Crystal	Case	Functional	Remark	Core-level C 1s binding-energy shift (relative to C bonded to O and Ru in gaseous Ru(dmbd)(CO)3, after adding the adsorbate-free surface's work function) [eV]
bare Al(111)	C atom (in CO; bonded to O, and to Al of the surface) of the adsorbed product of the step Ru(dmbd)(CO)3 → Ru(dmbd)(CO)2* + CO* (dmbd = 2,3-dimethylbutadiene), coverage 0.91 per nm²	PBEsol ΔSCF on r2SCAN+rVV10 geometries	not checked against measurements; the product may have lower forms	-3.15